Calculated properties

Compound; Space group; Method; Result
IrSn2; Cmce; DFT-r2SCAN; "mean net atomic charge of Ir from Bader analysis -1.25 e; mean net atomic charge of Sn from Bader analysis 0.63 e"
Eu3Ga2As4; C2/c, no. 15; r²SCAN+rVV10; "mean net atomic charge of Eu from Bader analysis 1.36 e; mean net atomic charge of Ga from Bader analysis 0.62 e; mean net atomic charge of As from Bader analysis -1.33 e"
RbLiHgF6; P312, no. 149; DFT-r2SCAN; "mean net atomic charge of Rb from Bader analysis 0.94 e; mean net atomic charge of Li from Bader analysis 0.92 e; mean net atomic charge of Hg from Bader analysis 1.80 e; mean net atomic charge of F from Bader analysis -0.61 e"
LiCuCoF6; P42nm, no. 102; r²SCAN+U; "mean net atomic charge of Li from Bader analysis 0.92 e; mean net atomic charge of Cu from Bader analysis 1.48 e; mean net atomic charge of Co from Bader analysis 2.00 e; mean net atomic charge of F from Bader analysis -0.73 e"
Hg2Os2O7; Fd-3m; DFT-r2SCAN; "mean net atomic charge of Hg from Bader analysis 1.11 e; mean net atomic charge of Os from Bader analysis 2.42 e; mean net atomic charge of O from Bader analysis -1.01 e"
TlZrS2F; P21/m; DFT-r2SCAN; "mean net atomic charge of Tl from Bader analysis 0.76 e; mean net atomic charge of Zr from Bader analysis 2.34 e; mean net atomic charge of S from Bader analysis -1.17 e; mean net atomic charge of F from Bader analysis -0.76 e"
Li3GaAs2; Ibam; DFT-r2SCAN; "mean net atomic charge of Li from Bader analysis 0.88 e; mean net atomic charge of Ga from Bader analysis 0.52 e; mean net atomic charge of As from Bader analysis -1.58 e"
AgHg2I; R3m, no. 160; r²SCAN+rVV10; "mean net atomic charge of Ag from Bader analysis 0.30 e; mean net atomic charge of Hg from Bader analysis 0.02 e; mean net atomic charge of I from Bader analysis -0.35 e"
Mg3AuIn; C2/m, no. 12; DFT-r2SCAN; "mean net atomic charge of Mg from Bader analysis 1.45 e; mean net atomic charge of Au from Bader analysis -2.52 e; mean net atomic charge of In from Bader analysis -1.82 e"
Na3Tl2NbSe6; C2/m, no. 12; r²SCAN+rVV10; "mean net atomic charge of Na from Bader analysis 0.86 e; mean net atomic charge of Tl from Bader analysis 0.71 e; mean net atomic charge of Nb from Bader analysis 1.82 e; mean net atomic charge of Se from Bader analysis -0.97 e"
C7H13N13O5; P-1, no. 2; r²SCAN+rVV10; "mean net atomic charge of C from Bader analysis 1.16 e; mean net atomic charge of H from Bader analysis 0.54 e; mean net atomic charge of O from Bader analysis -1.08 e; mean net atomic charge of N from Bader analysis -0.75 e"
RbTeSe; C2, no. 5; r²SCAN+rVV10; "mean net atomic charge of Rb from Bader analysis 0.81 e; mean net atomic charge of Te from Bader analysis -0.01 e; mean net atomic charge of Se from Bader analysis -0.79 e"